{"formula": "cubic BiPt₂Sc₂Sb", "sg": "F4̄3m", "case": "temperature: 300, grain: 50", "xc": "Boltzmann equation in r2SCAN", "mean κ_lat at T = 300 K obtained by solving the phonon Boltzmann equation with r2SCAN force constants [W/(m K)]": 7.67, "smallest principal value of the lattice thermal conductivity tensor at 300 K from the Boltzmann transport equation with r²SCAN [W/(m K)]": 7.67, "ratio of largest to smallest principal lattice thermal conductivity at 300 K from the phonon Boltzmann equation at the r²SCAN level": 1.00, "mean relative phonon linewidth at 300 K (BTE, r2SCAN) [%]": 0.68, "mean phonon thermal conductivity κph at 300 K and 50 nm grain size calculated with the r2SCAN functional [W/(m K)]": 2.7}
{"formula": "cubic In₂HgO₄", "sg": "Fd3̄m", "case": "temperature: 300, grain: 20", "xc": "Boltzmann equation in r2SCAN+rVV10", "mean κ_lat at T = 300 K obtained by solving the phonon Boltzmann equation with r2SCAN force constants [W/(m K)]": 4.13, "smallest principal value of the lattice thermal conductivity tensor at 300 K from the Boltzmann transport equation with r²SCAN [W/(m K)]": 4.13, "ratio of largest to smallest principal lattice thermal conductivity at 300 K from the phonon Boltzmann equation at the r²SCAN level": 1.00, "mean relative phonon linewidth at 300 K (BTE, r2SCAN) [%]": 2.23, "relative coherence contribution to the lattice thermal conductivity at 300 K (BTE, r2SCAN) [%]": 10.58, "orientationally averaged lattice contribution to the thermal conductivity for a crystallite size of 20 nm at 300 K (vdW-corrected r2SCAN) [W/(m K)]": 2.58}
{"formula": "AgZnAuSiTe4", "sg": "I-4", "case": "temperature: 300", "xc": "Boltzmann equation in r2SCAN+rVV10", "mean κ_lat at T = 300 K obtained by solving the phonon Boltzmann equation with r2SCAN force constants [W/(m K)]": 0.42, "smallest principal value of the lattice thermal conductivity tensor at 300 K from the Boltzmann transport equation with r²SCAN [W/(m K)]": 0.35, "ratio of largest to smallest principal lattice thermal conductivity at 300 K from the phonon Boltzmann equation at the r²SCAN level": 1.28, "mean relative phonon linewidth at 300 K (BTE, r2SCAN) [%]": 7.28, "relative coherence contribution to the lattice thermal conductivity at 300 K (BTE, r2SCAN) [%]": 27.78}
{"formula": "CuAu-ordered GaAlN2", "sg": "P-4m2", "case": "temperature: 300, grain: 20", "xc": "Boltzmann equation in r2SCAN", "mean κ_lat at T = 300 K obtained by solving the phonon Boltzmann equation with r2SCAN force constants [W/(m K)]": 145.14, "smallest principal value of the lattice thermal conductivity tensor at 300 K from the Boltzmann transport equation with r²SCAN [W/(m K)]": 118.52, "ratio of largest to smallest principal lattice thermal conductivity at 300 K from the phonon Boltzmann equation at the r²SCAN level": 1.34, "mean relative phonon linewidth at 300 K (BTE, r2SCAN) [%]": 0.33, "relative coherence contribution to the lattice thermal conductivity at 300 K (BTE, r2SCAN) [%]": 0.04, "mean phonon thermal conductivity κph at 300 K and 20 nm grain size calculated with the r2SCAN functional [W/(m K)]": 18.2}
{"formula": "Sc4Zr3O12", "sg": "P-1", "case": "temperature: 300", "xc": "Boltzmann equation in r2SCAN", "mean κ_lat at T = 300 K obtained by solving the phonon Boltzmann equation with r2SCAN force constants [W/(m K)]": 4.04, "lattice thermal conductivity along the least conductive direction at 300 K (r2SCAN) [W/(m K)]": 3.70, "ratio of largest to smallest principal lattice thermal conductivity at 300 K from the phonon Boltzmann equation at the r²SCAN level": 1.26, "mean relative phonon linewidth at 300 K (BTE, r2SCAN) [%]": 3.43, "relative coherence contribution to the lattice thermal conductivity at 300 K (BTE, r2SCAN) [%]": 19.56}
{"formula": "monoclinic SnPbGeTe₃", "sg": "Cm", "case": "temperature: 300", "xc": "Boltzmann equation in r2SCAN+rVV10", "mean κ_lat at T = 300 K obtained by solving the phonon Boltzmann equation with r2SCAN force constants [W/(m K)]": 1.00, "smallest principal value of the lattice thermal conductivity tensor at 300 K from the Boltzmann transport equation with r²SCAN [W/(m K)]": 0.81, "ratio of largest to smallest principal lattice thermal conductivity at 300 K from the phonon Boltzmann equation at the r²SCAN level": 1.45, "mean relative phonon linewidth at 300 K (BTE, r2SCAN) [%]": 4.20, "relative coherence contribution to the lattice thermal conductivity at 300 K (BTE, r2SCAN) [%]": 16.07}
{"formula": "rhombohedral Sn₃Cu₃Ba₆SbTe₁₆", "sg": "R3c", "case": "temperature: 300", "xc": "Boltzmann equation in r2SCAN", "mean κ_lat at T = 300 K obtained by solving the phonon Boltzmann equation with r2SCAN force constants [W/(m K)]": 0.44, "smallest principal value of the lattice thermal conductivity tensor at 300 K from the Boltzmann transport equation with r²SCAN [W/(m K)]": 0.41, "ratio of largest to smallest principal lattice thermal conductivity at 300 K from the phonon Boltzmann equation at the r²SCAN level": 1.19, "r2SCAN average phonon linewidth-to-frequency ratio at 300 K [%]": 5.2, "proportion of the phonon thermal conductivity due to interband tunnelling at 300 K in r2SCAN [%]": 36}
{"formula": "Mg3ZnPo4", "sg": "P-43m", "case": "temperature: 300", "xc": "Boltzmann equation in r2SCAN+rVV10", "mean κ_lat at T = 300 K obtained by solving the phonon Boltzmann equation with r2SCAN force constants [W/(m K)]": 5.14, "smallest principal value of the lattice thermal conductivity tensor at 300 K from the Boltzmann transport equation with r²SCAN [W/(m K)]": 5.14, "ratio of largest to smallest principal lattice thermal conductivity at 300 K from the phonon Boltzmann equation at the r²SCAN level": 1.00, "mean fractional phonon linewidth ⟨Γ/ω⟩ at T = 300 K from vdW-corrected r²SCAN [%]": 1.6, "relative coherence contribution to the lattice thermal conductivity at 300 K (BTE, r2SCAN) [%]": 1.73}
{"formula": "tetragonal MnCsP", "sg": "P4/nmm", "case": "temperature: 300", "xc": "Boltzmann equation in r2SCAN+rVV10", "remark": "without scattering by spins", "mean κ_lat at T = 300 K obtained by solving the phonon Boltzmann equation with r2SCAN force constants [W/(m K)]": 3.79, "minimum over directions of the lattice thermal conductivity (LTC) at 300 K using r²SCAN with a dispersion correction [W/(m K)]": 1.22}
{"formula": "Bi2MgO6", "sg": "P42/mnm", "case": "temperature: 300, grain: 50", "xc": "Boltzmann equation in r2SCAN", "mean κ_lat at T = 300 K obtained by solving the phonon Boltzmann equation with r2SCAN force constants [W/(m K)]": 13.51, "smallest principal value of the lattice thermal conductivity tensor at 300 K from the Boltzmann transport equation with r²SCAN [W/(m K)]": 13.46, "ratio of largest to smallest principal lattice thermal conductivity at 300 K from the phonon Boltzmann equation at the r²SCAN level": 1.01, "mean relative phonon linewidth at 300 K (BTE, r2SCAN) [%]": 1.22, "relative coherence contribution to the lattice thermal conductivity at 300 K (BTE, r2SCAN) [%]": 1.78, "mean phonon thermal conductivity κph at 300 K and 50 nm grain size calculated with the r2SCAN functional [W/(m K)]": 5.8}
{"formula": "tetragonal CdAg₂GeTe₄", "sg": "I4̄", "case": "temperature: 300", "xc": "Boltzmann equation in r2SCAN+rVV10", "mean κ_lat at T = 300 K obtained by solving the phonon Boltzmann equation with r2SCAN force constants [W/(m K)]": 0.77, "smallest principal value of the lattice thermal conductivity tensor at 300 K from the Boltzmann transport equation with r²SCAN [W/(m K)]": 0.73, "ratio of largest to smallest principal lattice thermal conductivity at 300 K from the phonon Boltzmann equation at the r²SCAN level": 1.07, "mean relative phonon linewidth at 300 K (BTE, r2SCAN) [%]": 5.41, "relative coherence contribution to the lattice thermal conductivity at 300 K (BTE, r2SCAN) [%]": 12.91}
{"formula": "Ag2ZnSiTe4", "sg": "I-4", "case": "temperature: 300", "xc": "Boltzmann equation in r2SCAN+rVV10", "mean κ_lat at T = 300 K obtained by solving the phonon Boltzmann equation with r2SCAN force constants [W/(m K)]": 1.03, "smallest principal value of the lattice thermal conductivity tensor at 300 K from the Boltzmann transport equation with r²SCAN [W/(m K)]": 0.98, "ratio of largest to smallest principal lattice thermal conductivity at 300 K from the phonon Boltzmann equation at the r²SCAN level": 1.07, "mean relative phonon linewidth at 300 K (BTE, r2SCAN) [%]": 3.87, "relative coherence contribution to the lattice thermal conductivity at 300 K (BTE, r2SCAN) [%]": 8.98}